| Formula | Symmetry | Case | Functional | Remark | Result |
|---|---|---|---|---|---|
| SnTiC2 | R-3m, No. 166 | -3.6% (0001) biaxial strain | revPBE | - | electronic DOS in a window of about ±0.2 eV centered on the Fermi energy 0.258 states/eV per atom; average v_F 5.027 10⁵ m/s; E_strain 45.77 meV/atom; average in-plane normal stress (+ tensile, − compressive) -17.51 GPa |
| CsCl-type PdIn | - | under uniaxial strain of -1.5% in the [001] direction, other dimensions fixed | PBEsol | - | electronic DOS in a window of about ±0.2 eV centered on the Fermi energy 0.341 states/eV per atom; average v_F 10.60 10⁵ m/s; E_strain 2.028 meV/atom; uniaxial stress (tension positive) -2.497 GPa |
| Ag3Cu3Sn2 | Pm, No. 6 | +3% (001) biaxial strain | PBE | - | electronic DOS in a window of about ±0.2 eV centered on the Fermi energy 0.296 states/eV per atom |
| LiAg3 | I4/mmm, No. 139 | under biaxial strain of +1.5% in the (001) plane, other dimensions fixed | SCAN | - | electronic DOS in a window of about ±0.2 eV centered on the Fermi energy 0.283 states/eV per atom; average v_F 11.14 10⁵ m/s |
| CeRuPO | P4/nmm, No. 129 | 10 GPa | PBEsol | doubtful: the average over energy may be far from the value at the Fermi level itself, and can even change the other way | electronic DOS in a window of about ±0.2 eV centered on the Fermi energy 1.045 states/eV per atom; electron spin polarization in an energy window around E_F 24.60 % |
| CoAl | C2/m | +2% biaxial strain in the (010) plane | PBEsol | - | electronic DOS in a window of about ±0.2 eV centered on the Fermi energy 0.781 states/eV per atom; electron spin polarization in an energy window around E_F -18.83 %; largest on-site spin moment 0.364 μB |
| Co2Ni2SiGe | P-6m2 | at 2 GPa | PBE | - | electronic DOS in a window of about ±0.2 eV centered on the Fermi energy 0.733 states/eV per atom |
| Fe5Co3Ni2 | Cmmm, No. 65 | -1% (001) biaxial strain | PBE | - | electronic DOS in a window of about ±0.2 eV centered on the Fermi energy 0.947 states/eV per atom; electron spin polarization in an energy window around E_F -56.97 %; largest on-site spin moment 2.682 μB |